Simulation summary

## monoclinic HfO2, Sr-Sc pair (Sr_Hf–Sc_Hf)
PBE0 results
metastable charge-state transition level (2−/3−) referenced to the VBM: 2.05 eV